Calculated properties

NbSbO₅ (Cc, monoclinic), neutral oxygen vacancy defect (v_{O}) (next to 1 Nb and 2 Sb), 28-atom simulation cell by PBE -> mean outward shift of the defect site's first shell of neighbours 0.106 Å, largest shift of a host atom 0.415 Å
ordered W₀.₅Mo₀.₅Se₂ (Pmma, orthorhombic), neutral selenium vacancy defect (v_{Se}) (next to 1 Mo and 2 W), 24-atom simulation cell by rVV10 -> mean outward shift of the defect site's first shell of neighbours -0.073 Å, largest shift of a host atom 0.086 Å
YScGaN3 (P3m1), neutral Y-on-Ga antisite, 24-atom cell by PBE -> mean outward shift of the defect site's first shell of neighbours 0.083 Å, largest shift of a host atom 0.099 Å
AuAg₃ (Cmmm, orthorhombic), neutral antisite silver on the gold sublattice (Ag_{Au}), 32-atom simulation cell by LDA -> mean outward shift of the defect site's first shell of neighbours -0.005 Å, largest shift of a host atom 0.010 Å